Simulation summary

## amorphous InGaZnO4 (cooled at 270 K/ps), O atom (bonded to 2 Ga and 1 Zn; 3.79 Å from the defect) at interstitial H (charge -1; as H on metal; nearest metals Zn at 1.7 Å, In at 1.8 Å, Ga at 3.0 Å, Zn at 3.0 Å and Ga at 3.5 Å)
LAK on r2SCAN geometries results
remark: such values missed their lab check; a learned potential made the glass; usually not the lowest form at this charge
NQCC C_Q for ¹⁷O: -2.46 MHz

## GaAs (No. 216), ordered alloy with P substituting for 1 of 8 As atoms, neutral Ga₈As₇P supercell, space group F-43m, uniaxial tension along [111], all other stress components relaxed
RPBE results
σ_true at 1% tensile strain: 1.14 GPa
σ_true at 2.5% tensile strain: 2.76 GPa
σ_true at 5% tensile strain: 5.22 GPa
σ_true at 7.5% tensile strain: 7.27 GPa
σ_true at 10% tensile strain: 8.80 GPa
σ_true at 12.5% tensile strain: 9.68 GPa

## substitutional Br atom in the top layer of W(110), Br moves off-site on relaxation
rev-vdW-DF2 results
Br height above the topmost atoms of the clean surface: 1.65 Å
Br offset from the lattice site: 2.06 Å
nearest Br–W separation: 2.61 Å
Bader charge of the bromine atom: -0.52 e
maximal displacement magnitude among host atoms: 0.09 Å

## Al(hfac)(CH3)2 adsorbed on Al-terminated θ-CuAl2(001), hfac: hexafluoroacetylacetonate
rev-vdW-DF2 results
carbon–fluorine bond length in the adsorbate: 1.36 Å

## the reaction SiCl3F* → SiCl2F* + Cl* on Si-terminated C54-TiSi2(111)
optB88-vdW//rev-vdW-DF2 results
remark: the same calculation in rev-vdW-DF2 missed its lab check
activation barrier relative to the adsorbed reactant: 0.76 eV
E_a,app (from the gas-phase reactant): 0.28 eV

## initially bare Ru(0001), after adsorbing 15.9 N per nm², 0.76 nm² cell
r2SCAN+rVV10 results
remark: a rebuilt layer, which a real surface needn't reach
q_N from Bader charge analysis, averaged over added N with 3 Ru in the first coordination shell: -0.87 e
mean length of the N-Ru bonds formed by added N with Ru coordination number 3: 1.917 Å

## WC (No. 187), Li impurity, Δμ_i ≤ 0 and vacancy E_f ≥ 0 as the only bounds on the rich limits, no limits from other compounds
r²SCAN results
remark: this method missed its lab check
activation energy for W-vacancy-mediated diffusion at equilibrium under W-rich conditions, referenced to the most stable site: 10.55 eV
equilibrium activation energy Q for diffusion via W vacancies in the C-rich limit, measured from its lowest-energy site: 9.62 eV

## interface model 2 of SiO₂ on Si(001), Si dangling bond (backed by three Si, a centre of the Pb family) near the interface, 1.2 Å into the Si from interface 2, total charge 0, reaction: Si-H + H′2 → Si-H′ + HH′
RPBE + transition-state theory with a kT/h prefactor results
remark: one path at one site in one model; the same calculation in HSE06 missed its lab check
decadic logarithm of the ZPVE-corrected rate constant of the reverse reaction in s⁻¹ at 125 °C: -16.2
decadic logarithm of the ZPVE-corrected rate constant of the reverse reaction in s⁻¹ at 400 °C: -4.1

## corundum (Al₂O₃), hydrogen-hydrogen pair (Hᵢ–Hᵢ), +1 charge state, S = 1/2, symmetry close to C1
DD-PBE0 on HSE06 geometries results
remark: this charge is never the stable one
total spin-up minus spin-down population of the Al atoms: 0.01 electrons
total spin-up minus spin-down population of the H atoms: 0.57 electrons
total spin-up minus spin-down population of the O atoms: 0.42 electrons

## β-Si₃N₄(0001) with 6.0 × 10¹⁴ NH₂/cm² and 6.0 × 10¹⁴ NH/cm², etch step (*N)2(*NH)GeF + H2O(g) → (*N)2GeF(OH)···*NH2 (H2O adding across the Ge-N back bond (to *NH); Ge in place of the reacting Si atom), 1.50 nm² supercell
HSE06-D3(BJ)//r2SCAN+rVV10 with a CCSD(T) cluster correction results
remark: not checked against measurements
reactant adsorption energy (negative if bound): -0.44 eV
reaction energy from separated reactants to product: 0.38 eV

## amorphous multicomponent oxide with In, Ga and Zn cations in a mole ratio of 2:1:1, Ga atom (bonded to 4 O; to 5 O without the defect; 2.25 Å from the defect) at an O vacancy (charge 0; the missing O was bonded to 2 Ga and 1 Zn; nearest metals Zn at 1.5 Å, Ga at 1.6 Å, Ga at 2.3 Å, Ga at 2.5 Å and Ga at 3.4 Å)
HSE06 on r2SCAN geometries results
remark: such values missed their lab check; a learned potential made the glass
⁷¹Ga C_Q: 24.3 MHz

## Zn-doped anatase TiO₂ with 2 Zn substituting for Ti and 2 oxygen vacancies per 8 formula units, most stable arrangement identified, P21 cell fully relaxed at 0 GPa, ideal anatase axis convention with a ≤ b
PBEsol results
remark: the same calculation in r2SCAN+rVV10 missed its lab check; the anatase cell is probably only metastable; the anatase cell is partly reconstructed
soft-mode frequency along the a axis: 427 cm⁻¹
b-axis soft-mode frequency: 95 cm⁻¹
soft phonon frequency for polarization along c: 231 cm⁻¹
fractional soft-mode contribution to ε_ion along a: 0.14
fractional soft-mode contribution to ε_ion along b: 0.25
fractional soft-mode contribution to ε_ion along c: 0.13

## ZnO, lithium-hydrogen pair (Li_Zn–Hᵢ), charge 0, C3v symmetry, local vibrational mode: the highest of 5, mainly a stretch of O-H
r²SCAN results
v = 0 → 1 transition wavenumber in this mode's one-dimensional anharmonic potential: 3582 cm⁻¹
anharmonic first-overtone frequency: 7008 cm⁻¹
anharmonic fundamental wavenumber with deuterium substituted for hydrogen: 2635 cm⁻¹
anharmonic H/D frequency ratio: 1.359
(ν_anh − ν_harm)/ν_harm: -4.2 %

## OH-covered SiO₂ (0001) surface (α-quartz model) with 9.7 silanediol-type hydroxyls per nm², counted as OH, etch step (*O)2Si(OH)2 + HF(g) + HF(g) → (*O)SiF(OH)2 + *OH + HF(g) (HF breaking the Si-O back bond, with a second HF as the proton's relay), surface unit cell of 1.44 nm²
ωB97M-V//r2SCAN+rVV10 results
remark: not checked against measurements
combined adsorption energy of the two reactant molecules before reaction (negative = exothermic): -0.92 eV
reaction energy at infinite separation of both reactants and products: 0.44 eV
best-site net reaction energy including product desorption, relative to the separated reactants: -0.21 eV
ΔE_rxn (separated reactants → adsorbed products, before desorption): 0.01 eV

## a Si dangling bond (backed by one Ge, one O and one Si) near the interface of SiO2 on Si0.5Ge0.5(001) strained to Si, 0.7 Å into the Si0.5Ge0.5 from interface 2, total charge +1, reaction: Si-H → bare Si + H in a nearby bond
r²SCAN results
remark: one path at one site in one model; the products have a lower arrangement; only H's modes are counted; the same calculation in HSE06 missed its lab check
zero-point energy correction to the forward activation energy, with hydrogen: -0.097 eV
ZPE correction to the forward barrier (D): -0.069 eV
zero-point energy correction to the reverse barrier for hydrogen: -0.043 eV
zero-point vibrational energy correction to the reverse activation barrier, deuterium isotope: -0.031 eV
reaction ZPE change, products minus reactants, with ¹H: -0.054 eV
reaction-energy shift from zero-point motion for ²H: -0.038 eV

## interstitial H in amorphous In-Ga-Zn oxide (In:Ga:Zn = 4:2:3), mean over sites
HSE06 (relaxed in HSE06) results
remark: a learned potential made the glass; probably too shallow; leaves out levels buried in the valence band, so may be too shallow
ε_occ(H) − E_CBM, q = -1: -1.85 eV

## gas-phase reaction AlH2(OtBu) → AlH2 + OtBu
r2SCAN-D4//PBE0-D3(BJ) results
remark: not checked against measurements
bond strength as the dissociation enthalpy at T = 298 K: 461.0 kJ/mol

## gas-phase dissociative electron attachment e⁻ + Te(vinyl) → Te⁻ + C2H3
PBE0-D3(BJ)//ωB97X-D3(BJ) results
remark: not checked against measurements
thermodynamic threshold energy at 0 K: 0.78 eV

## the gas-phase ion-pair formation e⁻ + MoCp(allyl)(CO) → MoCp(allyl)⁻ + CO⁺ + e⁻
ωB97M-V//ωB97X-D3(BJ) results
remark: not checked against measurements; a ground state's spin is unsure
thermodynamic threshold energy at 0 K: 15.24 eV

## non-crystalline SiCN hydrogenated to 21 at.% H (cell formula Si₄₆N₃₂C₂₆H₂₈), reaction Si-N + H2O → Si-OH + H-N of one molecule with one Si-N bond, mean of representative bonds, n = 3
PBE0-D3(BJ) on r2SCAN+rVV10 geometries results
remark: barely checked against measurements; the glass is a bond-switching model; this glass's gap and easiest reactions may be those of defects; probably about 0.2 eV too low, to judge by coupled cluster on molecules; many such bonds gave no path; at some sites the attacked bond doesn't fully break; at some sites a higher saddle may lie on the way
TS energy (relative to the isolated molecule and bare glass): 1.59 eV

## gas-phase abstraction Ru(CH3)Cp(CO)2 + H → Ru(CH2)Cp(CO)2 + H2
ωB97M-V//ωB97X-D3(BJ) results
remark: this method missed its lab check on activation energies
activation enthalpy at 298 K relative to the separated reactants on the doublet surface: 24.1 kJ/mol

## cleavage of the Si–F bond by water, assisted by HF, in the SiH(SiH₃)₂–F cluster model of halogen-etched silicon in aqueous solution, direct mechanism with no adduct intermediate, 3 additional explicit waters, etchant concentration 1 mol/L
ωB97M-V/SMD//B3LYP-D4 results
remark: this method missed its lab check
Gibbs free energy barrier at 25 °C (largest rise from the reactants or any preceding minimum): 67.2 kJ/mol
common logarithm of the transition-state theory (TST) rate per bond per second in 1 molar etchant at 25 °C: 1.0
per-bond log_10(k_TST/L mol⁻¹ s⁻¹) at 25 °C in the dilute limit: 1.0

## bare RuAl (110) substrate, I atom (bonded to 2 Ru and Al of the surface) of reacted TiI4 (split into I3Ti (on Al and Ru) and I (on Al and Ru)), adsorbed at an areal density of 1.00/nm²
r2SCAN ΔSCF on r2SCAN+rVV10 geometries results
remark: its lab check passed, but had no case like this; other products may be lower
I 3d5/2 core-level binding energy relative to E_F (calibrated against one experimental peak): 619.62 eV

## gas-phase reaction TiF4(NCMe) → TiF4 + MeCN, NCMe: acetonitrile
a collision-limit estimate on CCSD(T)//PBE0-D3(BJ) results
remark: not checked against measurements
upper-limit estimate of log10(k_∞ / s⁻¹) at T = 200 °C: 10.9
upper-limit estimate of log10(k_∞ / s⁻¹) at T = 300 °C: 12.0
upper-limit estimate of log10(k_∞ / s⁻¹) at T = 400 °C: 12.7